First-principles data

compound; system; method; cubic force at classical thermal amplitudes (% of harmonic); percentage contribution of four-phonon processes to the scattering of heat-carrying phonons; percentage contribution of tunneling to thermal conductivity
Lu2MnS4 thiospinel; 300 K; r2SCAN meta-GGA; 19; 8; 3